YCrSi<sub>2</sub> (Cmcm) | DFT (r2SCAN) | G-modulus 66.4 GPa | Young's modulus of elasticity 163 GPa | lateral contraction ratio ν 0.23 | ρ 4.62 g/cm³ | bulk modulus (K) 97.6 GPa | elastic anisotropy (universal index) 0.19
Sc2TiMnSi2 (P-4m2) | DFT (r2SCAN) | G-modulus 62.7 GPa | Young's modulus of elasticity 155 GPa | lateral contraction ratio ν 0.24 | ρ 3.97 g/cm³ | bulk modulus (K) 98.2 GPa | elastic anisotropy (universal index) 0.57
Zr5Ge3Si (P63/mcm) | DFT (r2SCAN) | G-modulus 88.2 GPa | Young's modulus of elasticity 216 GPa | lateral contraction ratio ν 0.22 | ρ 6.86 g/cm³ | bulk modulus (K) 130 GPa | elastic anisotropy (universal index) 0.01
BaMg<sub>2</sub>P<sub>2</sub> (I4/mmm) | DFT (r2SCAN) | G-modulus 25.5 GPa | Young's modulus of elasticity 65.1 GPa | lateral contraction ratio ν 0.28 | ρ 3.41 g/cm³ | bulk modulus (K) 47.9 GPa | elastic anisotropy (universal index) 1.9
Bi<sub>3</sub>BS<sub>6</sub> (Cmc2<sub>1</sub>) | DFT (r2SCAN) | G-modulus 14.6 GPa | Young's modulus of elasticity 40.2 GPa | lateral contraction ratio ν 0.38 | ρ 5.91 g/cm³ | bulk modulus (K) 51.2 GPa | elastic anisotropy (universal index) 0.86
Ti<sub>2</sub>NbFe (P4/mmm) | DFT (r2SCAN) | G-modulus 53.8 GPa | Young's modulus of elasticity 143 GPa | lateral contraction ratio ν 0.33 | ρ 6.60 g/cm³ | bulk modulus (K) 137 GPa | elastic anisotropy (universal index) 0.81
PbBPO5 (P3121) | DFT (r2SCAN) | G-modulus 49.5 GPa | Young's modulus of elasticity 128 GPa | lateral contraction ratio ν 0.29 | ρ 5.73 g/cm³ | bulk modulus (K) 101 GPa | elastic anisotropy (universal index) 0.44
YMgPd4Al2 (R-3m) | DFT (r2SCAN) | G-modulus 37.7 GPa | Young's modulus of elasticity 102 GPa | lateral contraction ratio ν 0.35 | ρ 7.32 g/cm³ | bulk modulus (K) 103 GPa | elastic anisotropy (universal index) 1.2
BaMgVF<sub>6</sub> (P-31c) | r2SCAN+U | G-modulus 22.2 GPa | Young's modulus of elasticity 59.9 GPa | lateral contraction ratio ν 0.35 | ρ 3.86 g/cm³ | bulk modulus (K) 65.5 GPa | elastic anisotropy (universal index) 1.5
Fe<sub>2</sub>Co<sub>3</sub> (I4/mmm) | DFT (r2SCAN) | G-modulus 121 GPa | Young's modulus of elasticity 303 GPa | lateral contraction ratio ν 0.25 | ρ 8.48 g/cm³ | bulk modulus (K) 202 GPa | elastic anisotropy (universal index) 0.44
YCrS<sub>3</sub> (Pnma) | DFT (r2SCAN) | G-modulus 51.7 GPa | Young's modulus of elasticity 131 GPa | lateral contraction ratio ν 0.26 | ρ 4.33 g/cm³ | bulk modulus (K) 88.6 GPa | elastic anisotropy (universal index) 1.1
La<sub>3</sub>CrN<sub>5</sub> (I4/mcm) | DFT (r2SCAN) | G-modulus 73.0 GPa | Young's modulus of elasticity 187 GPa | lateral contraction ratio ν 0.28 | ρ 6.74 g/cm³ | bulk modulus (K) 140 GPa | elastic anisotropy (universal index) 0.18
SrAg2ScF8 (P-1) | DFT (r2SCAN) | G-modulus 16.5 GPa | Young's modulus of elasticity 44.6 GPa | lateral contraction ratio ν 0.35 | ρ 4.89 g/cm³ | bulk modulus (K) 36.4 GPa | elastic anisotropy (universal index) 6.7
YTa<sub>6</sub>Sn<sub>6</sub> (P6/mmm) | DFT (r2SCAN) | G-modulus 89.4 GPa | Young's modulus of elasticity 221 GPa | lateral contraction ratio ν 0.23 | ρ 11.4 g/cm³ | bulk modulus (K) 138 GPa | elastic anisotropy (universal index) 0.06
Sc<sub>3</sub>Zr<sub>2</sub>Bi<sub>3</sub> (P6<sub>3</sub>/mcm) | DFT (r2SCAN) | G-modulus 39.2 GPa | Young's modulus of elasticity 102 GPa | lateral contraction ratio ν 0.30 | ρ 8.08 g/cm³ | bulk modulus (K) 83.2 GPa | elastic anisotropy (universal index) 0.34
SrIr6Si4 (P-6m2) | DFT (r2SCAN) | G-modulus 113 GPa | Young's modulus of elasticity 293 GPa | lateral contraction ratio ν 0.30 | ρ 13.7 g/cm³ | bulk modulus (K) 240 GPa | elastic anisotropy (universal index) 0.03
W<sub>3</sub>Mn<sub>3</sub>B<sub>4</sub> (Amm2) | DFT (r2SCAN) | G-modulus 196 GPa | Young's modulus of elasticity 474 GPa | lateral contraction ratio ν 0.21 | ρ 12.3 g/cm³ | bulk modulus (K) 272 GPa | elastic anisotropy (universal index) 0.22
Zr4Co7Si6 (Im-3m) | DFT (r2SCAN) | G-modulus 125 GPa | Young's modulus of elasticity 308 GPa | lateral contraction ratio ν 0.23 | ρ 6.89 g/cm³ | bulk modulus (K) 189 GPa | elastic anisotropy (universal index) 0.24
Sc<sub>2</sub>IrAl<sub>3</sub> (P6<sub>3</sub>/mmc) | DFT (r2SCAN) | G-modulus 94.4 GPa | Young's modulus of elasticity 228 GPa | lateral contraction ratio ν 0.21 | ρ 5.90 g/cm³ | bulk modulus (K) 129 GPa | elastic anisotropy (universal index) 0.10
Ba2SiP2 (P21/c) | r2SCAN+rVV10 | G-modulus 27.1 GPa | Young's modulus of elasticity 67.3 GPa | lateral contraction ratio ν 0.24 | ρ 4.20 g/cm³ | bulk modulus (K) 43.1 GPa | elastic anisotropy (universal index) 0.62
Zr6RuSn2 (P-62m) | DFT (r2SCAN) | G-modulus 49.9 GPa | Young's modulus of elasticity 131 GPa | lateral contraction ratio ν 0.31 | ρ 7.47 g/cm³ | bulk modulus (K) 115 GPa | elastic anisotropy (universal index) 0.66
Ba<sub>2</sub>Sr<sub>3</sub>Ga<sub>2</sub> (C2/m) | DFT (r2SCAN) | G-modulus 7.9 GPa | Young's modulus of elasticity 20.1 GPa | lateral contraction ratio ν 0.28 | ρ 3.72 g/cm³ | bulk modulus (K) 15.1 GPa | elastic anisotropy (universal index) 0.61
YMg<sub>3</sub>Cu<sub>2</sub> (P6<sub>3</sub>/mmc) | DFT (r2SCAN) | G-modulus 26.3 GPa | Young's modulus of elasticity 68.9 GPa | lateral contraction ratio ν 0.31 | ρ 4.11 g/cm³ | bulk modulus (K) 60.1 GPa | elastic anisotropy (universal index) 0.03
Y<sub>3</sub>Pd<sub>2</sub>Zn (P-3m1) | DFT (r2SCAN) | G-modulus 31.5 GPa | Young's modulus of elasticity 84.1 GPa | lateral contraction ratio ν 0.34 | ρ 6.92 g/cm³ | bulk modulus (K) 85.0 GPa | elastic anisotropy (universal index) 0.00
TiNiGa (P6<sub>3</sub>/mmc) | DFT (r2SCAN) | G-modulus 73.3 GPa | Young's modulus of elasticity 190 GPa | lateral contraction ratio ν 0.30 | ρ 7.19 g/cm³ | bulk modulus (K) 151 GPa | elastic anisotropy (universal index) 0.25
Pd<sub>9</sub>CuSb<sub>2</sub> (P4/mmm) | DFT (r2SCAN) | G-modulus 47.0 GPa | Young's modulus of elasticity 129 GPa | lateral contraction ratio ν 0.37 | ρ 11.3 g/cm³ | bulk modulus (K) 166 GPa | elastic anisotropy (universal index) 0.92
Ga<sub>8</sub>As<sub>7</sub>N (F-43m) | DFT (r2SCAN) | G-modulus 47.0 GPa | Young's modulus of elasticity 117 GPa | lateral contraction ratio ν 0.25 | ρ 5.39 g/cm³ | bulk modulus (K) 77.2 GPa | elastic anisotropy (universal index) 0.41
ScMg<sub>8</sub>Au<sub>6</sub> (R-3) | DFT (r2SCAN) | G-modulus 31.3 GPa | Young's modulus of elasticity 82.6 GPa | lateral contraction ratio ν 0.32 | ρ 7.80 g/cm³ | bulk modulus (K) 75.6 GPa | elastic anisotropy (universal index) 0.19
Gd<sub>2</sub>Si<sub>2</sub>O<sub>7</sub> (P2<sub>1</sub>/c) | DFT (r2SCAN) | G-modulus 53.7 GPa | Young's modulus of elasticity 139 GPa | lateral contraction ratio ν 0.29 | ρ 6.14 g/cm³ | bulk modulus (K) 109 GPa | elastic anisotropy (universal index) 1.5 [measured: Gd2Si2O7 (type E (orthorhombic), Pna21): density 5.51 g/cm³ (powder, X-ray density)]
Ag<sub>2</sub>BiSbTe<sub>4</sub> (P2/m) | r2SCAN+rVV10 | G-modulus 20.9 GPa | Young's modulus of elasticity 55.8 GPa | lateral contraction ratio ν 0.33 | ρ 7.71 g/cm³ | bulk modulus (K) 55.8 GPa | elastic anisotropy (universal index) 0.59
SbS8Cl3 (P-1) | r2SCAN+rVV10 | G-modulus 6.0 GPa | Young's modulus of elasticity 15.2 GPa | lateral contraction ratio ν 0.26 | ρ 2.56 g/cm³ | bulk modulus (K) 10.5 GPa | elastic anisotropy (universal index) 0.45
C4H4AgN3O2 (Pca21) | r2SCAN+rVV10 | G-modulus 8.6 GPa | Young's modulus of elasticity 23.2 GPa | lateral contraction ratio ν 0.36 | ρ 2.76 g/cm³ | bulk modulus (K) 20.0 GPa | elastic anisotropy (universal index) 7.5